Crystal	Case	Theory	Remark	Result
monoclinic HfO2	H-vacancy pair (H_i–Va_Hf), net spin 1 μB at charge 0 and 0 μB at charge -1	DD-r²SCAN	the host also self-traps holes; such barriers missed their lab check, and real ones can be far lower	Eb (Marcus), hole capture, q = -1 0.06 eV
bixbyite In2O3	Te on the O site (Te_O), net spin 1 μB at charge +3 and 0 μB at charge +2, in a metastable form at charge +2	DD-r²SCAN	it has rearranged away from the named sites; one charge is never the lowest (negative U); the host also self-traps holes; such barriers missed their lab check, and real ones can be far lower	Eb (Marcus), hole capture, q = +2 0.24 eV